DFT results

1. GaSe, nanosheet, bilayer, one layer rotated by 180°, Se directly above Ga: r2SCAN computed smallest direct gap 2.056 eV
2. Cd₂AsBr, nanosheet, bilayer, parallel stacking, Cd over Cd: HSE06 computed smallest direct gap 0.258 eV
3. cubic BaTiO₃ in #221: PBEsol lattice constant a 3.984 Å, density 6.122 g/cm³, mean distance to the nearest neighbour 2.157 Å, mean distance from Ba to its 12 nearest neighbours 2.817 Å; vs expt.: a = 4.012 Å (cubic perovskite, above 200 C), density = 6.02 g/cm³ (cubic)
4. CrNF in #65: PBEsol volume 10 Å³/atom
5. Ga₃AlP₂Sb₂ in #8: rSCAN computed band gap 0.4 eV
6. TiPdPtNiSi4 in Pm, 2 + 2 superlattice: rSCAN (remark: doubtful: the average over energy may be far from the value at the Fermi level itself, and can even change the other way) density of states within about 0.4 eV of the Fermi level 0.518 states/eV per atom
7. Zn₄TeSeS₂ in #6, superlattice period 2 + 2: LDA volume 21 Å³/atom
8. InTe, sheet, two layers, turned 180°, Te over a hollow: PBE+D3(BJ) ionization energy 5.0 eV